Calculated properties

At the rVV10 level, monoclinic Mg3Ge2ZnO6 (space group No. 6) (using the Mg3Sn2ZnO6 cell parameters) (remark: without LO-TO splitting) shows a highest optical phonon frequency at Γ of 542 cm-1.
At the PBEsol level, rhombohedral Ga3Al4P3As4 (space group No. 160) (remark: without LO-TO splitting) shows a highest optical phonon frequency at Γ of 441 cm-1.
According to r2SCAN, MgCd2HgTe4 (space group Pm) (at 6 GPa) (remark: without LO-TO splitting) has a highest optical phonon frequency at Γ of 304 cm-1.
According to PET-OMat-S (machine-learned potential), orthorhombic SrAs (space group No. 71) (remark: without LO-TO splitting) has a highest optical phonon frequency at Γ of 238 cm-1.
According to r2SCAN, tetragonal Y6Hg2AlIn3 (space group No. 107) (remark: without LO-TO splitting) has a highest optical phonon frequency at Γ of 225 cm-1.
According to GFN1-xTB (tight binding), orthorhombic ordered Si0.5Ge0.125Sn0.375 (space group No. 25) (remark: without LO-TO splitting) has a highest optical phonon frequency at Γ of 476 cm-1.
At the PET-OMat-S (machine-learned potential) level, Ti2Ag2Cu2InAl (space group P-4m2) (remark: without LO-TO splitting) shows a highest optical phonon frequency at Γ of 263 cm-1.
At the r2SCAN+D3(BJ) level, monoclinic HfSnSe2Te2 (space group No. 12) (remark: doubtful: it relaxed to a cell whose proportions differ from the given one's by over 8%; without LO-TO splitting) shows a highest optical phonon frequency at Γ of 203 cm-1.
According to PBEsol, triclinic Bi2In2S5O (space group No. 1) (-2.25% isotropic strain within the (010) plane) (remark: without LO-TO splitting) has a highest optical phonon frequency at Γ of 470 cm-1.
At the r2SCAN level, triclinic CaGa2S3Se (space group No. 1) (remark: without LO-TO splitting) shows a highest optical phonon frequency at Γ of 376 cm-1.
At the PET-OMat-S (machine-learned potential) level, trigonal MgLaNi2Ge2 (space group No. 164) (remark: without LO-TO splitting) shows a highest optical phonon frequency at Γ of 306 cm-1.
At the r2SCAN level, orthorhombic LaSbS2F2 (space group No. 31) (+1.5% isotropic strain within the (001) plane) (remark: without LO-TO splitting) shows a highest optical phonon frequency at Γ of 384 cm-1.